{"compound": "tetragonal Cs2F5MoO(100) slab", "space_group": "I4mm", "system": "12.9 Å slab", "method": "HSEsol", "maximum spin magnetic moment on a single atom [Bohr magnetons]": 0.528}
{"compound": "trigonal OZn", "space_group": "P3m1", "system": "Vac_O[0] (site 2 of 5), in the oxygen-rich limit, using a cell of 30 atoms", "method": "DFT-r2SCAN", "ΔE_f [eV]": 4.15}
{"compound": "rhombohedral C3PZr4(11-20) slab", "space_group": "R-3m", "system": "5.1 Å slab", "method": "DFT-r2SCAN", "workfunction [eV]": 3.64}
{"compound": "tetragonal AuCIrSr2", "space_group": "P4/mmm", "system": "Ba_Sr, substitution level 1/12", "method": "DFT-PBEsol", "D(E) averaged from about 0.4 eV below to about 0.4 eV above E_F [states/eV per atom]": 0.360}
{"compound": "orthorhombic Ge7Si4Sn3", "space_group": "Imm2", "system": "Ge_Si[0] (site 1 of 4), supercell of 28 atoms", "method": "r2SCAN0", "calculated max. energy gap near E_F [eV]": 1.208, "calculated electronic gap between occupied and empty levels [eV]": 1.208}
{"compound": "hexagonal AlC6Nb12Si5", "space_group": "P-62m", "method": "DFT-PBEsol", "remark": "doubtful: the average over energy may be far from the value at the Fermi level itself, and can even change the other way", "D(E) averaged from about 0.4 eV below to about 0.4 eV above E_F [states/eV per atom]": 0.398}
{"compound": "tetragonal Mg2ScZn", "space_group": "P4mm", "system": "Zn_Mg[0] (12-fold site), supercell of 32 atoms", "method": "DFT-HSE06", "D(E) averaged from about 0.4 eV below to about 0.4 eV above E_F [states/eV per atom]": 0.480}
{"compound": "orthorhombic BaIrP(001) slab", "space_group": "Cmce", "system": "7.7 Å slab", "method": "DFT-r2SCAN", "avg. NN distance r_NN [Å]": 2.564, "slab thickness between the outermost nuclei [Å]": 6.449, "minimum nearest-neighbour distance [Å]": 2.163}